Computed values

We ran ωB97M-V/C-PCM//B3LYP-D4 on Si-O bond cleavage in Si(OH)F2-OH by H2PO4⁻ in aqueous solution (3 added explicit waters, c(etchant) = 1 mol/L, along the associative path) (remark: this method missed its lab check) and found that its complexation free energy at 25 °C (reactant complex minus separated reactants) is -21.2 kJ mol⁻¹, its G(TS1) − G(separated reactants) for Si–O formation at 25 °C is 3.6 kJ mol⁻¹, its ΔG of the first intermediate (adduct) vs. separated reactants at 25 °C is -15.3 kJ mol⁻¹, its Gibbs free energy of the second transition state (H transfer) relative to the separated reactants at 25 °C is 18.5 kJ mol⁻¹, its Gibbs free energy of the second intermediate (adduct) relative to the separated reactants at 25 °C is 15.8 kJ mol⁻¹ and its ΔG(TS3, Si–O cleavage) vs. separated reactants at 25 °C is 22.3 kJ mol⁻¹. We ran ωB97M-V/C-PCM//B3LYP-D4 on HCl attack on an In(NH2)2(NH3)-NHIn(NH2)2(NH3) cluster representing InN with In–N bond rupture in aqueous medium (3 more waters included explicitly, 1 mol dm⁻³ etchant with its components already associated, metal first takes up the new ligand) (remark: this method missed its lab check; includes the metal's uptake of water; the metal may hold too few waters; forms with a further bridge, which can be much lower, were left out) and found that its complexation free energy at 25 °C (reactant complex minus separated reactants) is -285.9 kJ mol⁻¹, its G(TS1) − G(separated reactants) for In–Cl formation at 25 °C is -268.6 kJ mol⁻¹, its ΔG(INT) relative to isolated reactants (bond unbroken, new metal-bound group other than H₂O, T = 25 °C) is -272.0 kJ mol⁻¹, its ΔG_TS2 relative to the free reactants (In-N breaking, T = 25 °C) is -215.7 kJ mol⁻¹ and its ΔGPC relative to isolated reactants (T = 25 °C) is -248.1 kJ mol⁻¹. When HF attack on a Si(OH)3-OSi(OH)3 cluster representing SiO2 with Si–O bond rupture in aqueous medium (4 added explicit waters, c(etchant) = 1 mol/L, along the associative path) is calculated with LC-ωPBE-D3(BJ)/SMD//B3LYP-D4 (remark: this method missed its lab check), the complexation free energy at 25 °C (reactant complex minus separated reactants) is 19.1 kJ mol⁻¹, the G(TS1) − G(separated reactants) for Si–F formation at 25 °C is 60.0 kJ mol⁻¹, the ΔG of the first intermediate (adduct) vs. separated reactants at 25 °C is 29.4 kJ mol⁻¹, the Gibbs free energy of the second transition state (H transfer) relative to the separated reactants at 25 °C is 37.2 kJ mol⁻¹, the Gibbs free energy of the second intermediate (adduct) relative to the separated reactants at 25 °C is 38.5 kJ mol⁻¹ and the ΔG(TS3, Si–O cleavage) vs. separated reactants at 25 °C is 43.8 kJ mol⁻¹. We ran PBE0-D3(BJ)/SMD//B3LYP-D4 on H3PO4-assisted hydrolysis of the Ge–Si bond in the SiGe cluster model GeH(SiH3)(OH)-SiH3 in aqueous solution (1 M etchant, +3 explicit H2O, direct reaction, no adduct formed) (remark: this method missed its lab check) and found that its complexation free energy at 25 °C (reactant complex minus separated reactants) is 18.0 kJ mol⁻¹, its ΔG‡(TS1) from separated reactants for Ge–O formation, Ge–Si cleavage and H transfer at 25 °C is 161.7 kJ mol⁻¹, its relative Gibbs free energy of INT1 vs. separated reactants (bond cleaved, new group bound to the central atom, 25 °C) is 156.8 kJ mol⁻¹, its Gibbs free energy change at 25 °C from the separated reactants to the second intermediate, with the bond broken and a new group bonded to the central atom is 159.2 kJ mol⁻¹ and its ΔGPC relative to isolated reactants (T = 25 °C) is 3.2 kJ mol⁻¹. We ran ωB97M-V/SMD//B3LYP-D4 on the aqueous cleavage of the Si-O bond of Si(OH)F2-OSiH3 (a cluster model of SiO2) by two HF (3 further explicit waters, etchant at 1 mol/L, its parts already together, associative path) (remark: this method missed its lab check) and found that its complexation free energy at 25 °C (reactant complex minus separated reactants) is 25.4 kJ mol⁻¹. We ran ωB97M-V/C-PCM//B3LYP-D4 on acid hydrolysis of the Al–N bond in the AlN cluster model AlF2(H2O)-NHAl(OH)2(H2O) by aqueous H3O⁺ (1 M etchant, +3 explicit H2O, hydrolytic cleavage) (remark: this method missed its lab check; includes the metal's uptake of water; the metal may hold too few waters; forms with a further bridge, which can be much lower, were left out) and found that its complexation free energy at 25 °C (reactant complex minus separated reactants) is -41.4 kJ mol⁻¹, its free energy barrier to Al–N bond breaking measured from the isolated reactants at 25 °C is 11.3 kJ mol⁻¹ and its ΔGPC relative to isolated reactants (T = 25 °C) is -103.0 kJ mol⁻¹. When the reaction SiF3-OZr(OH)3 + HF + H3O⁺ (aqueous Si–O cleavage, Zr silicate cluster model) (associative reaction path, 1 M etchant as a preformed complex, 3 added explicit waters) is calculated with PBE0-D3(BJ)/SMD//B3LYP-D4 (remark: this method missed its lab check; includes the metal's uptake of water; the metal may hold too few waters; forms with a further bridge, which can be much lower, were left out), the complexation free energy at 25 °C (reactant complex minus separated reactants) is -49.6 kJ mol⁻¹, the Gibbs energy of activation for TS1 measured from the separated reactants (Si-F formation and H transfer, 25 °C) is -31.7 kJ mol⁻¹, the ΔG of the first intermediate (adduct) vs. separated reactants at 25 °C is -61.8 kJ mol⁻¹, the Gibbs free energy of the second transition state (H transfer) relative to the separated reactants at 25 °C is -32.7 kJ mol⁻¹, the Gibbs free energy of the second intermediate (adduct) relative to the separated reactants at 25 °C is -42.3 kJ mol⁻¹ and the free energy of the Si–O bond-forming transition state TS3 relative to the isolated reactants at 25 °C is -29.4 kJ mol⁻¹. When the Si etch reaction in which HF2⁻(aq) accompanied by NH4⁺(aq) cleaves the Si-Si bond of the model cluster SiHF2-SiH3 (associative reaction path, 1 M etchant as a preformed complex, 3 added explicit waters) is calculated with LC-ωPBE-D3(BJ)/SMD//B3LYP-D4 (remark: this method missed its lab check), the complexation free energy at 25 °C (reactant complex minus separated reactants) is 24.1 kJ mol⁻¹, the G(TS1) − G(separated reactants) for Si–F formation at 25 °C is 25.7 kJ mol⁻¹, the ΔG of the first intermediate (adduct) vs. separated reactants at 25 °C is -1.5 kJ mol⁻¹, the Gibbs energy change from the separated reactants to transition state 2 (formation of the Si–F bond accompanied by hydrogen transfer) at 25 °C is 36.5 kJ mol⁻¹, the Gibbs free energy of the second intermediate (adduct) relative to the separated reactants at 25 °C is 30.1 kJ mol⁻¹ and the Gibbs free energy of TS3 relative to separated reactants (Si–Si cleavage, 25 °C) is 79.5 kJ mol⁻¹. When the aqueous oxidation of the Si-Si bond of SiH(NH2)2-SiH3 (a cluster model of silicon-rich nitride) by peracetic acid (stepwise oxidative pathway, 1 M etchant, 3 added explicit waters) is calculated with PBE0-D3(BJ)/SMD//B3LYP-D4 (remark: this method missed its lab check), the complexation free energy at 25 °C (reactant complex minus separated reactants) is 18.5 kJ mol⁻¹, the G(TS1) − G(separated reactants) for Si–O formation at 25 °C is 32.2 kJ mol⁻¹, the Gibbs free energy of the intermediate (adduct) relative to the separated reactants at 25 °C is -18.7 kJ mol⁻¹, the G(TS2) − G(separated reactants), 2 Si–O bonds form, Si–Si breaks, O–O breaks, 25 °C is -2.1 kJ mol⁻¹ and the ΔGPC relative to isolated reactants (T = 25 °C) is -570.8 kJ mol⁻¹. When aqueous-phase silicon–nitrogen bond hydrolysis assisted by NH3 in silicon nitride modeled as the Si(OH)3-NHSi(OH)3 cluster (3 added explicit waters, c(etchant) = 1 mol/L, along the associative path) is calculated with ωB97M-V/SMD//B3LYP-D4 (remark: this method missed its lab check), the complexation free energy at 25 °C (reactant complex minus separated reactants) is 12.8 kJ mol⁻¹, the Gibbs energy of activation for TS1 measured from the separated reactants (Si-O formation and H transfer, 25 °C) is 54.7 kJ mol⁻¹, the ΔG of the first intermediate (adduct) vs. separated reactants at 25 °C is 41.1 kJ mol⁻¹, the Gibbs free energy of the second transition state (H transfer) relative to the separated reactants at 25 °C is 59.9 kJ mol⁻¹, the Gibbs free energy of the second intermediate (adduct) relative to the separated reactants at 25 °C is 23.5 kJ mol⁻¹ and the ΔG(TS3, Si–N cleavage) vs. separated reactants at 25 °C is 26.1 kJ mol⁻¹. When the aqueous oxidation of the Si-Si bond of Si(SiH3)2F-SiH3 (a cluster model of silicon) by H2O2 with NH3 (3 further explicit waters, etchant at 1 mol/L, its parts already together, multistep oxidation) is calculated with PBE0-D3(BJ)/SMD//B3LYP-D4 (remark: this method missed its lab check), the complexation free energy at 25 °C (reactant complex minus separated reactants) is 29.6 kJ mol⁻¹, the Gibbs free energy of the intermediate (adduct) relative to the separated reactants at 25 °C is 10.3 kJ mol⁻¹, the ΔG‡ of TS2 for Si–O formation with Si–Si cleavage, O–O cleavage and H transfer at 25 °C, measured from the separated reactants is 25.5 kJ mol⁻¹ and the ΔGPC relative to isolated reactants (T = 25 °C) is -468.7 kJ mol⁻¹. We ran PBE0-D3(BJ)/SMD//B3LYP-D4 on germanium Ge-Ge bond oxidation (aqueous, oxidizer H2O2, cluster model GeH2(GeH3)-GeH3) (4 additional explicit water molecules, 1 M etchant, single-step oxidation) (remark: this method missed its lab check) and found that its complexation free energy at 25 °C (reactant complex minus separated reactants) is 23.9 kJ mol⁻¹, its GTS − G_reactants (separated reactants) for making 2 Ge-O bonds and breaking Ge-Ge and O-O, at 25 °C is 155.7 kJ mol⁻¹ and its ΔGPC relative to isolated reactants (T = 25 °C) is -316.6 kJ mol⁻¹. We ran ωB97M-V/SMD//B3LYP-D4 on the aqueous cleavage of the Hf-O bond of Hf(OH)3-OHf(OH)3 (a cluster model of HfO2) by HF2⁻ (4 further explicit waters, etchant at 1 mol/L, a path on which the metal first binds the new group) (remark: this method missed its lab check; includes the metal's uptake of water; the metal may hold too few waters; forms with a further bridge, which can be much lower, were left out) and found that its complexation free energy at 25 °C (reactant complex minus separated reactants) is -122.6 kJ mol⁻¹, its G(TS1) − G(separated reactants) for Hf–F formation at 25 °C is -82.5 kJ mol⁻¹, its G_rel of the 1st intermediate (intact bond, new metal-bound group other than H2O, T = 25 °C, referenced to separated reactants) is -152.8 kJ mol⁻¹, its Gibbs energy of the Hf–F bond-forming transition state (TS2) at 25 °C measured from the reactants at infinite separation is -115.4 kJ mol⁻¹, its Gibbs free energy of the second intermediate (bond intact, new non-water ligand on the metal) relative to the separated reactants at 25 °C is -185.9 kJ mol⁻¹ and its ΔG(TS3, Hf–O cleavage) vs. separated reactants at 25 °C is -130.3 kJ mol⁻¹. We ran PBE0-D3(BJ)/SMD//B3LYP-D4 on Si-Si bond oxidation by CH3CO3H with HF in aqueous solution, SiHF2-SiH3 cluster model of silicon (microsolvated by 3 additional waters, 1 M etchant with its components preassociated, oxidation via a stepwise route) (remark: this method missed its lab check) and found that its complexation free energy at 25 °C (reactant complex minus separated reactants) is 20.4 kJ mol⁻¹, its G(TS1) − ΣG(isolated reactants) at 25 °C (Si–O bond formation and 3 H transfers) is 30.5 kJ mol⁻¹, its Gibbs free energy of the intermediate (adduct) relative to the separated reactants at 25 °C is 30.4 kJ mol⁻¹, its ΔG‡ of TS2 for Si–O formation with Si–Si cleavage, O–O cleavage and H transfer at 25 °C, measured from the separated reactants is 42.4 kJ mol⁻¹ and its ΔGPC relative to isolated reactants (T = 25 °C) is -520.7 kJ mol⁻¹. When aqueous-phase silicon–oxygen bond cleavage by F⁻ in hydrogen silsesquioxane modeled as the SiH2(OSiH3)–OSiH3 cluster (3 added explicit waters, c(etchant) = 1 mol/L, along the associative path) is calculated with PBE0-D3(BJ)/SMD//B3LYP-D4 (remark: this method missed its lab check), the complexation free energy at 25 °C (reactant complex minus separated reactants) is 33.0 kJ mol⁻¹, the Gibbs free energy of the intermediate (adduct) relative to the separated reactants at 25 °C is 28.3 kJ mol⁻¹ and the ΔGPC relative to isolated reactants (T = 25 °C) is 35.3 kJ mol⁻¹. We ran ωB97M-V/C-PCM//B3LYP-D4 on the aqueous cleavage of the Si-B bond of Si(OH)3-BH3⁻ (a cluster model of boron-doped silicon) by F⁻ (reactants plus 3 explicit H2O, etchant conc. 1 M, dissociative mechanism) (remark: this method missed its lab check; continuum solvation is poor at so high a charge) and found that its complexation free energy at 25 °C (reactant complex minus separated reactants) is 26.7 kJ mol⁻¹, its ΔG(TS1) vs. separated reactants (H transfer, 25 °C) is 153.9 kJ mol⁻¹, its Gibbs energy at 25 °C of intermediate 1 (bond not yet cleaved) with respect to the infinitely separated reactants is 52.4 kJ mol⁻¹, its free energy of the second transition state (3 hydrogen transfers) with respect to the isolated reactants at 25 °C is 77.5 kJ mol⁻¹, its ΔG(separated reactants → intermediate 2) at 25 °C (bond cleavage with no replacement) is 52.1 kJ mol⁻¹ and its free energy of the Si–F bond-forming transition state TS3 relative to the isolated reactants at 25 °C is 81.1 kJ mol⁻¹. We ran ωB97M-V/C-PCM//B3LYP-D4 on HF attack on an In(NH2)2(NH3)-NHIn(NH2)2(NH3) cluster representing InN with In–N bond rupture in aqueous medium (plus 3 explicit H2O, etchant conc. 1 M, route beginning with attachment of the incoming group to the metal) (remark: this method missed its lab check; includes the metal's uptake of water; the metal may hold too few waters; forms with a further bridge, which can be much lower, were left out) and found that its complexation free energy at 25 °C (reactant complex minus separated reactants) is -217.5 kJ mol⁻¹, its G(TS1) − G(separated reactants) for In–F formation at 25 °C is -200.5 kJ mol⁻¹, its ΔG(INT) relative to isolated reactants (bond unbroken, new metal-bound group other than H₂O, T = 25 °C) is -216.1 kJ mol⁻¹, its ΔG_TS2 relative to the free reactants (In-N breaking, T = 25 °C) is -170.9 kJ mol⁻¹ and its ΔGPC relative to isolated reactants (T = 25 °C) is -192.4 kJ mol⁻¹. When the aqueous cleavage of the Si-O bond of Si(CF3)(OH)2-OSiH3 (a cluster model of a low-k film or a silane's monolayer) by H3PO4 (3 added explicit waters, c(etchant) = 1 mol/L, along the associative path) is calculated with LC-ωPBE-D3(BJ)/SMD//B3LYP-D4 (remark: this method missed its lab check), the complexation free energy at 25 °C (reactant complex minus separated reactants) is 19.8 kJ mol⁻¹, the G(TS1) − G(separated reactants) for Si–O formation at 25 °C is 33.8 kJ mol⁻¹, the ΔG of the first intermediate (adduct) vs. separated reactants at 25 °C is 25.7 kJ mol⁻¹, the Gibbs free energy of the second intermediate (adduct) relative to the separated reactants at 25 °C is 37.5 kJ mol⁻¹, the ΔG(TS3, Si–O cleavage) vs. separated reactants at 25 °C is 51.4 kJ mol⁻¹ and the ΔGPC relative to isolated reactants (T = 25 °C) is 28.1 kJ mol⁻¹. We ran ωB97M-V/C-PCM//B3LYP-D4 on HCl attack on an AlCl2(H2O)-PH2 cluster representing AlP with Al–P bond rupture in aqueous medium (3 more waters included explicitly, 1 mol dm⁻³ etchant with its components already associated, metal first takes up the new ligand) (remark: this method missed its lab check; includes the metal's uptake of water; the metal may hold too few waters) and found that its complexation free energy at 25 °C (reactant complex minus separated reactants) is 1.6 kJ mol⁻¹, its ΔG(TS1) vs. separated reactants (H transfer, 25 °C) is 16.4 kJ mol⁻¹, its first-intermediate Gibbs energy relative to separated reactants, bond unbroken and no new group apart from water on the metal at 25 °C is -117.0 kJ mol⁻¹, its Gibbs energy of the Al–Cl bond-forming transition state (TS2) at 25 °C measured from the reactants at infinite separation is -62.8 kJ mol⁻¹, its Gibbs free energy of the second intermediate (bond intact, new non-water ligand on the metal) relative to the separated reactants at 25 °C is -100.7 kJ mol⁻¹ and its ΔG(TS3, Al–P cleavage) vs. separated reactants at 25 °C is -95.0 kJ mol⁻¹. We ran LC-ωPBE-D3(BJ)/SMD//B3LYP-D4 on the aqueous cleavage of the Si-O bond of SiF3-OSiH3 (a cluster model of SiO2) by H2O2 (keeping its O-O bond) (3 further explicit waters, etchant at 1 mol/L, associative path) (remark: this method missed its lab check) and found that its complexation free energy at 25 °C (reactant complex minus separated reactants) is 33.8 kJ mol⁻¹, its G(TS1) − G(separated reactants) for Si–O formation at 25 °C is 40.1 kJ mol⁻¹, its ΔG of the first intermediate (adduct) vs. separated reactants at 25 °C is 16.3 kJ mol⁻¹, its Gibbs free energy of the second transition state (H transfer) relative to the separated reactants at 25 °C is 28.8 kJ mol⁻¹, its Gibbs free energy of the second intermediate (adduct) relative to the separated reactants at 25 °C is 19.9 kJ mol⁻¹ and its relative Gibbs energy of TS3 at 25 °C (Si-O bond formation and H transfer, separated reactants = 0) is 55.4 kJ mol⁻¹. When the aqueous oxidation of the Si-Si bond of SiF3-SiH2BH3⁻ (a cluster model of boron-doped silicon) by H2O2 (stepwise oxidative pathway, 1 M etchant, 3 added explicit waters) is calculated with ωB97M-V/C-PCM//B3LYP-D4 (remark: this method missed its lab check), the complexation free energy at 25 °C (reactant complex minus separated reactants) is 36.3 kJ mol⁻¹, the Gibbs free energy of the intermediate (adduct) relative to the separated reactants at 25 °C is 70.3 kJ mol⁻¹, the ΔG‡ of TS2 for Si–O formation with Si–Si cleavage, O–O cleavage and H transfer at 25 °C, measured from the separated reactants is 99.7 kJ mol⁻¹ and the ΔGPC relative to isolated reactants (T = 25 °C) is -497.4 kJ mol⁻¹. When the aqueous cleavage of the Ti-O bond of Ti(OH)3-OTi(OH)3 (a cluster model of TiO2) by HF2⁻ (1 further explicit water, etchant at 1 mol/L, a path on which the metal first binds the new group) is calculated with ωB97M-V/C-PCM//B3LYP-D4 (remark: this method missed its lab check; includes the metal's uptake of water; the metal may hold too few waters; with so few waters the separated reactants lie too high, so the etchant seems too reactive; forms with a further bridge, which can be much lower, were left out), the complexation free energy at 25 °C (reactant complex minus separated reactants) is -3.6 kJ mol⁻¹, the G(TS1) − G(separated reactants) for Ti–F formation at 25 °C is 4.9 kJ mol⁻¹, the G_rel of the 1st intermediate (intact bond, new metal-bound group other than H2O, T = 25 °C, referenced to separated reactants) is -25.1 kJ mol⁻¹, the Gibbs energy of the Ti–F bond-forming transition state (TS2) at 25 °C measured from the reactants at infinite separation is -19.0 kJ mol⁻¹, the Gibbs free energy of the second intermediate (bond intact, new non-water ligand on the metal) relative to the separated reactants at 25 °C is -62.2 kJ mol⁻¹ and the ΔG(TS3, Ti–O cleavage) vs. separated reactants at 25 °C is -7.0 kJ mol⁻¹. When HCl attack on a GaCl2(H2O)-OGa(OH)2(H2O) cluster representing Ga2O3 with Ga–O bond rupture in aqueous medium (3 more waters included explicitly, 1 mol dm⁻³ etchant with its components already associated, metal first takes up the new ligand) is calculated with ωB97M-V/SMD//B3LYP-D4 (remark: this method missed its lab check; includes the metal's uptake of water; the metal may hold too few waters; forms with a further bridge, which can be much lower, were left out), the complexation free energy at 25 °C (reactant complex minus separated reactants) is -39.8 kJ mol⁻¹, the G(TS1) − G(separated reactants) for Ga–Cl formation at 25 °C is -5.9 kJ mol⁻¹, the ΔG(INT) relative to isolated reactants (bond unbroken, new metal-bound group other than H₂O, T = 25 °C) is -37.5 kJ mol⁻¹, the ΔG_TS2 relative to the free reactants (Ga-O breaking, T = 25 °C) is -8.1 kJ mol⁻¹ and the ΔGPC relative to isolated reactants (T = 25 °C) is -23.2 kJ mol⁻¹. When the Si(SiH3)2(OH)-H + ClO⁻ reaction (aqueous Si-H oxidation, cluster model of Si) (stepwise oxidative pathway, 1 M etchant, 3 added explicit waters) is calculated with ωB97M-V/C-PCM//B3LYP-D4 (remark: this method missed its lab check), the complexation free energy at 25 °C (reactant complex minus separated reactants) is 16.5 kJ mol⁻¹, the G(TS1) − G(separated reactants) for Si–O formation at 25 °C is 26.9 kJ mol⁻¹, the Gibbs free energy of the intermediate (adduct) relative to the separated reactants at 25 °C is 18.9 kJ mol⁻¹, the relative free energy of the second TS (reference: separated reactants), H–O bond forming as the Si–H and O–Cl bonds break, 25 °C is 65.9 kJ mol⁻¹ and the ΔGPC relative to isolated reactants (T = 25 °C) is -411.2 kJ mol⁻¹.